compound; symmetry; system; method; remark; result; experiment
ordered Cd0.5Zn0.5S; Pmn21, #31; -; hybrid DFT (HSE06); without LO-TO splitting; top optical phonon 318 cm⁻¹; -
Ba2ZnF6; P-3m1, #164; uniaxial ε_[0001] = +1.5%, ε⊥ = 0; DFT (PBEsol); -; static permittivity 18; -
RuCd2; I4/mcm, #140; -; DFT (PBEsol); -; energy of formation 0.3 eV per atom; -
In2SeCl4; I4/mmm, #139; -; DFT (r2SCAN); -; volume 31 Å³ per atom; -
Zr3PtAl3Ge2; P-62m; -; hybrid DFT (HSE06); -; density of states within about 0.2 eV of the Fermi level 0.548 states/eV per atom; -
ScInS2; R3m, #160; -; hybrid DFT (HSE06); -; volume 23 Å³ per atom; -
PdTl2F6; Fm-3m, #225; -; HSE03; -; computed band gap 2.7 eV; -
PtNi; R-3m, #166; +1% equibiaxial strain in (11-20), other strain components zero; SevenNet-l3i5 (machine-learned potential); -; lowest optical phonon at the zone centre (negative if imaginary) 127.3 cm⁻¹; -
B2 RhAl; Pm-3m, #221; uniaxially strained by +1% along [110]; PET-OMat-S (machine-learned potential); -; volume 14 Å³ per atom; -
ordered AlTe0.5S0.5; R3m, #160; same cell size and shape as Ga2TeS; OFR2; -; "density of states within about 0.2 eV of the Fermi level 0.246 states/eV per atom; mean Fermi velocity 6.377 10⁵ m/s"; -
Hf4ZrS9Te; P3m1, #156; uniaxially strained by +1.5% along [11-20]; SCAN+rVV10; -; computed band gap 0.0 eV; -
Rb2TiBr6; I4/m, #87; -; GW (G0W0@HSE06); -; computed band gap 3.8 eV; -
RbAgC2; P4/mmm; -; SevenNet-0 (machine-learned potential); -; volume 28 Å³ per atom; -
CsRbHCl; R3m, #160; -; hybrid DFT (HSE06); -; energy of formation -1.1 eV per atom; -
PbV2O6; P-31m, #162; -; DFT (r2SCAN); -; "density 5.913 g/cm³; mean distance to the nearest neighbour 1.938 Å; lattice constant a 4.978 Å; lattice constant c 5.300 Å; mean distance from the V site to its 6 nearest neighbours 1.865 Å"; PbV2O6 (Pnma): density 5.88 g/cm³
AlS; R-3m, #166; -; PET-OMAD-S+D3(BJ) (machine-learned potential); -; "lowest optical phonon at the zone centre (negative if imaginary) 52.97 cm⁻¹; mean lattice thermal conductivity at 300 K 16.65 W/(m K); lattice thermal conductivity across the c axis at 300 K 23.55 W/(m K); lattice thermal conductivity along the c axis at 300 K 2.851 W/(m K); mean lattice thermal conductivity at 300 K with a single isotope of each element 16.81 W/(m K)"; -